First-principles data

- monoclinic HfO₂, nearest-neighbor Mg(Hf)–F(O) pair: hybrid DFT (HSE06) (remark: shallow levels aren't counted) lowest stable charge state -1 e
- wurtzite GaN, nearest-neighbor Nᵢ–In(Ga) pair: hybrid DFT (HSE06) (remark: In_Ga–N_i(-1) is lower with its parts further apart; shallow levels aren't counted) lowest stable charge state -1 e
- HfZrO₄ (space group Pc, No. 7), nearest-neighbor W(Hf)–Al(Hf) pair, ordered alloy: hybrid DFT (HSE06) (remark: some electrons of Al_Hf–W_Hf(-5) may be the host's own; Al_Hf–W_Hf(-5) may not be converged; shallow levels aren't counted) lowest stable charge state -5 e